Calculated properties

rhombohedral Cl1 Cs1 F6 (R-3), neutral lithium in an interstitial position, 24-atom supercell, referenced to the pure elements by HSE -> ΔE_f -4.73 eV
cubic Ni4 Pd1 W1 (F-43m), neutral nickel-on-palladium antisite, 24-atom supercell, referenced to the pure elements by r²SCAN+rVV10 -> ΔE_f 0.49 eV
monoclinic Ga5 N2 P3 (Cm), neutral gallium monovacancy (site 5 of 5), 30-atom supercell, referenced to the pure elements by GGA-PBEsol -> ΔE_f 2.58 eV
monoclinic Cd3 S4 Zn1 (Cc), neutral hydrogen in an interstitial position, 32-atom supercell, referenced to the pure elements by GGA-PBEsol -> ΔE_f 1.91 eV
orthorhombic Al1 Ga3 P2 Sb2 (Amm2), neutral gallium monovacancy (site 1 of 2), 32-atom supercell, referenced to the pure elements by PET-OMAD-S (machine-learned potential) -> ΔE_f 2.24 eV
monoclinic Al2 Ga3 N4 P1 (Cm), neutral aluminum-on-gallium antisite (site 1 of 3), 30-atom supercell, referenced to the pure elements by PET-OMat-S (machine-learned potential) -> ΔE_f -1.46 eV
tetragonal Bi1 O2 Zr2 (I4/mmm), neutral zirconium-on-bismuth antisite, 25-atom supercell, referenced to the pure elements by WC (remark: doubtful: it includes the strain energy of another functional's geometry) -> ΔE_f 2.83 eV
trigonal Hf2 S2 Se4 Ta1 (P3m1), neutral sulfur monovacancy (next to 3 Ta), 36-atom supercell, referenced to the pure elements by HSE06+D3(BJ) (remark: doubtful: it includes the strain energy of another functional's geometry) -> ΔE_f 2.70 eV
tetragonal Ag1 Br2 Cl1 Cs1 (I4/mmm), neutral bromine-on-chlorine antisite, 30-atom supercell, referenced to the pure elements by GGA-PBEsol -> ΔE_f 0.13 eV
trigonal Ge2 Pd3 Pt3 Si1 (P3), neutral silicon-on-germanium antisite (3-fold site), 27-atom supercell, referenced to the pure elements by optB88-vdW (remark: doubtful: it includes the strain energy of another functional's geometry) -> ΔE_f -0.75 eV
rhombohedral Bi1 H1 In1 Rb1 (R3m), neutral bismuth monovacancy, 32-atom supercell, referenced to the pure elements by DFT-LDA (remark: doubtful: it includes the strain energy of another functional's geometry) -> ΔE_f 2.17 eV
hexagonal Ag15 Pd1 (P-6m2), neutral native silver interstitial, supercell size: 32 atoms, chemical potential limit: Ag-rich by GGA-PBEsol (remark: doubtful) -> ΔE_f 3.93 eV
Zr2NbSi2 (P4/mbm), neutral Nb-on-Zr antisite, 30-atom cell, from the pure elements by r²SCAN -> ΔE_f 0.52 eV
monoclinic As1 La4 S2 Sn1 (P2/m), neutral lanthanum monovacancy (next to 1 As, 3 S and 2 Sn), 32-atom supercell, referenced to the pure elements by MACE-MPA-0 (machine-learned potential) -> ΔE_f 3.31 eV
trigonal Ca1 Cu6 Sb4 (P3), neutral copper monovacancy (7-fold site), 33-atom supercell, referenced to the pure elements by PET-OMat-S (machine-learned potential) -> ΔE_f 0.07 eV
Mg2IrSi2 (P4/mbm), neutral Ir vacancy, 40-atom cell, from the pure elements by LAK (remark: doubtful: it includes the strain energy of another functional's geometry) -> ΔE_f 4.55 eV
tetragonal Sr4 Zn1 (I4/mmm), neutral strontium monovacancy (13-fold site), supercell size: 25 atoms, chemical potential limit: Zn-rich by HSE (remark: doubtful: it includes the strain energy of another functional's geometry) -> ΔE_f 1.04 eV
monoclinic Cd1 Hg3 S5 Zn1 (Cm), neutral mercury monovacancy (site 3 of 3), 30-atom supercell, referenced to the pure elements by PET-MAD-S 1.6 (machine-learned potential) -> ΔE_f 2.49 eV
orthorhombic Au1 Ga1 Sn1 Zr1 (Pmmm), neutral gold monovacancy, 32-atom supercell, referenced to the pure elements by GGA-PBEsol -> ΔE_f 1.14 eV
rhombohedral Cd1 In4 Mg1 O8 (R3m), neutral oxygen monovacancy (next to 3 In and 1 Mg), 28-atom supercell, referenced to the pure elements by SOGGA (remark: doubtful: it includes the strain energy of another functional's geometry) -> ΔE_f 4.30 eV
monoclinic La3 Ru2 Zn9 (C2/m), neutral native lanthanum interstitial, 28-atom supercell, referenced to the pure elements by r²SCAN+rVV10 -> ΔE_f 1.99 eV
hexagonal Ir1 Mn3 Nb2 (P6₃/mmc), neutral iridium-on-manganese antisite, 36-atom supercell, referenced to the pure elements by HSE (remark: doubtful: it includes the strain energy of another functional's geometry) -> ΔE_f -2.64 eV
Y2Cu7Al (P-4m2), neutral Cu vacancy (site 2 of 5), 40-atom cell, from the pure elements by r²SCAN+SOC (remark: doubtful: it includes the strain energy of another functional's geometry) -> ΔE_f 0.93 eV
monoclinic Al3 As6 Ga5 P2 (Pm), neutral arsenic-on-phosphorus antisite (next to 1 Al and 3 Ga), 32-atom supercell, referenced to the pure elements by DFT-LDA (remark: doubtful: it includes the strain energy of another functional's geometry) -> ΔE_f 0.13 eV